DFT results

Compound  Symmetry  Case  Functional  Remark  Result
amorphous indium gallium zinc oxide with an atomic ratio of In:Ga:Zn = 2:1:1  -  In atom (bonded to 5 O; 3.84 Å from the defect) at an O vacancy holding one H (charge +1; as H on metal; the missing O was bonded to 2 In and 1 Ga; nearest metals In at 2.1 Å, In at 2.4 Å, Zn at 2.6 Å, Ga at 2.7 Å and Zn at 3.1 Å)  LAK on r2SCAN geometries  such values missed their lab check, which had only other elements; a learned potential made the glass  ¹¹⁵In quadrupolar coupling constant C_Q -278 MHz
CH3N(CH)CH* fragmentation step giving CH3NCH* + CH* on an Mo(110) slab  -  -  RPBE//rev-vdW-DF2  -  energy barrier for the surface reaction from the adsorbed initial state 0.74 eV
amorphous Si2N2O with 1.7 NH2, 3.4 OH and 3.4 NH per nm²  -  etch step (*NH)2(*O)SiF + HF(g) → (*NH)(*O)SiF2 + *NH2 (HF breaking the Si-N back bond), at the Si that starts bonded to F at 1.59, O at 1.64, N at 1.69 and N at 1.71 Å, whose 1.71 Å bond breaks, 1.18 nm² cell  r2SCAN+rVV10  one patch of a glass that a learned potential made; one site of one small amorphous model; the surface is metastable, as it has a lower form  Si-F distance at the transition state (a bond that the reaction forms) 2.20 Å; N-H distance at the transition state (a bond that the reaction forms) 1.12 Å; scissile F–H bond length in the transition structure 1.37 Å; scissile Si–N bond length in the transition structure 1.82 Å; lower-bound value of the transition structure's imaginary frequency 383 cm^-1
NiSi2  Fm-3m  P on Ni's site  DFT-r2SCAN  not checked against measurements  defect relaxation volume 9.5 Å^3; dE_f/dε for biaxial strain in the (001) plane, tension positive -59 meV/%; strain derivative of the defect formation energy under uniaxial tension along [100] -17 meV/%
non-crystalline Ga-Zn oxide of metal composition Ga:Zn = 1:2  -  O atom (bonded to 1 Ga and 2 Zn; to 2 Ga and 2 Zn without the defect; 2.70 Å from the defect) at an O vacancy holding two H (charge 0; as two H on metals; the missing O was bonded to 2 Ga and 1 Zn; nearest metals Ga at 1.8 Å, Zn at 2.0 Å, Zn at 2.5 Å, Zn at 2.6 Å and Zn at 3.5 Å)  HSE06 on r2SCAN geometries  such values missed their lab check; a learned potential made the glass; includes a lasting rearrangement of the glass; the sign means little, as η is near 1  nuclear quadrupole coupling constant C_Q of ¹⁷O 4.45 MHz
elemental silicon  -  substitutional chromium (CrSi), charge -1, spin 3/2, about C3v symmetry, nucleus: Cr with 4 Si at 2.43 Å, part of the defect and with the most spin  DFT-HSE06  transition-metal guests' couplings missed their lab check; the orbital term is left out, and may be large  isotropic ⁵³Cr hyperfine coupling constant 9.33 MHz; anisotropic hyperfine constant b of ⁵³Cr (A∥ = a + 2b) -3.87 MHz
interstitial O in amorphous In-Zn oxide (In:Zn = 1:3)  -  at a site where it rests at charge 0 as a peroxide ion, with O bonded to Zn at 2.00 Å, Zn at 2.08 Å, Zn at 2.22 Å, and O bonded to Zn at 2.04 Å, In at 2.13 Å, Zn at 2.13 Å  DD-PBE0  a learned potential made the glass; not checked against measurements, and a related check on crystals missed; a single hole may be bound too weakly; one site in one model; a lower form of another sort isn't counted  effective U parameter (correlation energy) -0.48 eV
a-InGaZnO4 cooled at a rate of 270 × 10¹² K/s  -  O atom (neighbours Zn at 1.95 Å (which has 4 O), In at 2.10 Å (5 O), In at 2.20 Å (6 O); H at 2.30 Å; 2.3 Å from the defect) at interstitial H (charge 0; as H on metal; nearest metals Zn at 1.8 Å, Zn at 2.0 Å, In at 2.3 Å, Ga at 2.7 Å and Ga at 3.1 Å)  LAK on r2SCAN geometries  a learned potential made the glass; this form is never the stable one in HSE06  Fermi contact coupling A_iso of ¹⁷O -49.0 MHz; ¹⁷O hyperfine tensor eigenvalue closest to zero -14.0 MHz; ¹⁷O hyperfine coupling A_yy (intermediate-magnitude principal value) -14.0 MHz; principal ¹⁷O HFCC (largest in magnitude) -118 MHz
gallium monophosphide  -  sodium interstitial (Na(i)), in the lowest form on its migration path  DFT-HSE06  a rival form or path lies close; not checked against measurements  defect relaxation volume in charge state +1 at E_F = E_VBM 15.2 Å^3; relaxation volume of the defect with charge +1, electron chemical potential at the CBM 12.0 Å^3
gaseous Nb(SiH3)F4⁺  -  doublet, rearranged, cation of: tetrafluoro(silyl)niobium  ωB97X-D3(BJ)  -  net Hirshfeld charge on the Nb atom 1.19 e; minimum Hirshfeld charge on a single F atom -0.18 e; most positive F net atomic charge by Hirshfeld partitioning -0.12 e; integrated spin density on the Nb atom (Hirshfeld partitioning) 0.88; Hirshfeld spin population on each F atom 0.03
Al-doped 4H-SiC (P6₃mc, 3.0×10²¹ cm⁻³, 6.25% of C sites substituted)  -  periodic array of neutral dopants, site beside 4 Si (hexagonal), at the undoped r2SCAN lattice, site symmetry 3m, no spin-orbit coupling  LAK on r2SCAN geometries  not checked against measurements; another form is close in energy, and other methods may prefer it  energy shift of the top of the valence band on doping, with the cores of the host atoms lined up -0.273 eV; unfolded spectral weight of the valence band maximum 70 %; fraction of the valence band edge state on aluminum 0.3 %; minority-spin VBM minus majority-spin VBM 0.008 eV
hafnium lead carbide  P63/mmc, #194  (10-11) top surface, current along [-12-10], single crystal with fully diffuse surfaces  r2SCAN + a Boltzmann size-effect model  not checked against measurements; its bulk resistivity comes from a calculation that missed its lab check  electrical resistivity at T = 295 K for a square cross-section interconnect line with 5 nm width 27.1 micro-ohm cm; electrical resistivity at T = 295 K for a square cross-section interconnect line with 10 nm width 19.7 micro-ohm cm; electrical resistivity at T = 295 K for a square cross-section interconnect line with 20 nm width 15.9 micro-ohm cm
Si–C bond cleavage in the SiC or SiCO cluster model Si(OH)3-CH2CH2SiH3 by HF in aqueous solution  -  3 further explicit waters, etchant at 1 mol/L, associative path  r2SCAN-D4/SMD//B3LYP-D4  this method missed its lab check  activation free energy at 25 °C (largest rise from the reactants or any earlier minimum) 148.7 kJ mol⁻¹; log10 of the Eyring rate constant per bond (s⁻¹) at 25 °C and 1 M etchant -13.3
the reaction RhCp(CO)2* → RhCp(CO)* + CO* on Rh(111)  -  -  optB88-vdW//rev-vdW-DF2  the same calculation in rev-vdW-DF2 missed its lab check; it probably has a faster way to split  energy barrier for the surface reaction from the adsorbed initial state 0.05 eV; transition-state energy relative to the gas-phase reactant -3.13 eV
α-quartz silicon(IV) oxide  -  tin-nitrogen pair (SnSi–NO), charge 0, spin 1/2, about C1 symmetry, nucleus: Sn with 3 O at 1.91 to 1.92 Å and 1 N at 1.99 Å, part of the defect, 1.99 Å from the atom with the most spin  PBEsol on HSE06 geometries  the isotropic part lacks core polarization  isotropic ¹¹⁹Sn hyperfine coupling constant A_iso 512 MHz; axial hyperfine parameter b(¹¹⁹Sn) in A∥ = a + 2b -12.3 MHz
H-covered Si(111)  -  neutral In atom on Si's site, 1.15 nm² cell  HSE06-D3(BJ)//r2SCAN+rVV10  r2SCAN+rVV10 missed its lab check  segregation energy from the eighth atomic layer to the top atomic layer (negative if favourable) 0.05 eV; segregation energy from the eighth atomic layer to the second atomic layer (negative if favourable) 0.01 eV; segregation energy from the eighth atomic layer to the third atomic layer (negative if favourable) -0.15 eV; segregation energy from the eighth atomic layer to the fourth atomic layer (negative if favourable) -0.03 eV; segregation energy from the eighth atomic layer to the top atomic layer, with that site's H gone to the gas as ½ H2 (negative if favourable) -0.34 eV
gas-phase reaction MoOBr2 → MoOBr + Br  -  -  optB88-vdW//PBE0-D3(BJ)  not checked against measurements  reaction enthalpy Δ_rH at T = 298 K 378.1 kJ mol⁻¹
non-crystalline Si3N4 with 4.3 surface NH2 and 4.3 surface NH per square nanometer  -  reaction N-H* + GeCl4 → N-GeCl3* + HCl, 1.16 nm² cell  rev-vdW-DF2//r2SCAN+rVV10  not checked against measurements; its edge-sharing tetrahedra may be unusually reactive; one patch of a glass that a learned potential made; the slab has a lower form  reaction energy between isolated reactants and isolated products -0.03 eV
non-crystalline Ga-Zn oxide of metal composition Ga:Zn = 2:1  -  Zn atom (bonded to 5 O; 3.61 Å from the defect) at interstitial H (charge +1; as a hydroxyl; nearest metals Ga at 2.2 Å, Ga at 2.3 Å, Ga at 2.6 Å, Ga at 2.8 Å and Ga at 3.4 Å)  HSE06 on r2SCAN geometries  such values missed their lab check; a learned potential made the glass  ⁶⁷Zn quadrupolar coupling constant C_Q 24.0 MHz
InGaZnO4 (R3m) with Nb on 11.1% of the In sites (1.4×10²¹ cm⁻³)  -  crystal with Ga and Zn in separate layers, periodic array of neutral dopants, at the undoped r2SCAN lattice, site symmetry m, no spin-orbit coupling  HSE06 on r2SCAN geometries  not checked against measurements  calculated undoped host band gap 2.995 eV
SiHCl3 on W(110) with one threefold-hollow O per two surface W atoms in a (2×1) arrangement  -  coverage 0.88 per nm², reacted: split into SiHCl2 (on O) and Cl (on W), 1 Si-Cl bond opened  r2SCAN+rVV10  not checked against measurements; other products may be lower  reactive adsorption energy from the gas (negative if exothermic) -1.66 eV
formation of Ni(SiH3)2(PF3)3 from Ni(PF3)3 and Si2H6 by gas-phase oxidative addition  -  -  ωB97M-V//ωB97X-D3(BJ)  this method missed its lab check on transition metals' reaction enthalpies  enthalpy change of the reaction at 298 K -73.3 kJ mol⁻¹; reaction free energy ΔG at 100 °C and 1 bar 4.6 kJ mol⁻¹; reaction free energy ΔG at 200 °C and 1 bar 25.1 kJ mol⁻¹; reaction free energy ΔG at 300 °C and 1 bar 45.5 kJ mol⁻¹; reaction free energy ΔG at 400 °C and 1 bar 65.6 kJ mol⁻¹
Ir(111), with a quarter layer of O in fcc hollows (2×2)  -  C atom (bonded to O and Mo, and to O of the surface) of intact adsorbed Mo(CO)6, coverage 0.98 per nm²  RPBE ΔSCF on r2SCAN+rVV10 geometries  its lab check passed, but had no case like this; partly dissociated, with a bond stretched by over 18%; at best metastable, as a reacted form is lower; a bond of the surface opens  Fermi-referenced C 1s XPS binding energy calibrated to a single measured peak 286.65 eV
gas-phase dissociative ionization e⁻ + B(iPr)Cl2 → BCl2 + iPr⁺ + 2 e⁻  -  -  B2GP-PLYP-D3(BJ)//ωB97X-D3(BJ)  not checked against measurements  0 K thermochemical threshold energy 11.49 eV